Computed values

Within HSE06@PBE, a (11-20)-oriented HgZnSSe surface (space group P3m1) (6.1 Å thick film) is found to have a calculated E_gap of 2.55 eV.
As replacing S (site 1 of 3) in Sn2PtS6 (space group P-3m1) (1 out of 24) was studied in SevenNet-l3i5+D3(BJ) (machine-learned potential), where its substitution energy E_sub equals 0.31 eV.
Within DFT (PBE), a neutral Cd vacancy (site 1 of 2) in Cd2HfZrO6 (space group R3) (30-atom cell, from the pure elements) is found to have a ΔE_f of 4.37 eV.
a (001)-oriented theta-alumina surface (16.4 Å thick film) was studied in DFT (PBE), where its calculated minimum direct energy gap equals 2.810 eV. In the lab, bulk Al2O3 (α, R-3c) shows a band gap of 8.8 eV (direct).
Within PBE+D4, a (010)-oriented surface of gold(III) sulfide (Au2S3) (space group Fdd2) (10.6 Å thick film) is found to have a valence band maximum below the vacuum level of 5.19 eV.
Within HSE06@PBE, AgP2 (space group P21/c) is found to have a calculated minimum direct energy gap of 1.342 eV.
Within r2SCAN meta-GGA, Hf replacing Ti in TiSnS4 (space group P2/m) (1 out of 4) is found to have a density of states within about 0.4 eV of the Fermi energy of 0.105 states/eV per atom.
Within DFT-LDA, Hg replacing Ga in ScCu2GaO4 (space group P-3m1) (1 out of 4) (remark: doubtful: the moment doesn't fit the electron count, so bands are partly filled on this k-mesh) is found to have a net magnetic moment of the simulation cell (spin only) of 0.797 Bohr magnetons and a maximum local spin moment of 0.068 Bohr magnetons.
Within DFT (PBE), Hf2Ti2NbC4N (space group Imm2) (remark: doubtful: it includes the strain energy of another functional's geometry) is found to have a formation energy from the elements of -1.03 eV/atom.
Sb replacing Ti in Ba2NbTiO6 (space group P4/mmm) (1 out of 4) was studied in DFT (PBEsol), where its lattice constant a equals 4.075 Å, its cell parameter along the c axis equals 8.150 Å, its average distance from the dopant site to its 6 nearest neighbors equals 2.196 Å and its relative change in mean atomic volume equals 3.796 %.
a (100)-oriented GeSc2SeTe3 surface (space group Imm2) (8.6 Å thick film) was studied in HSE06 hybrid DFT, where its valence band maximum below the vacuum level equals 4.83 eV.
pyrite-type titanium dioxide (space group Pa-3) was studied in DFT (PBEsol), where its mass density equals 4.654 g/cm^3, its mean nearest-neighbor separation equals 1.980 Å, its lattice constant a equals 4.849 Å and its Ti–neighbour distance averaged over the 6 closest atoms equals 1.980 Å. In the lab, TiO2 (α) shows a density of 4.14 g/cm³.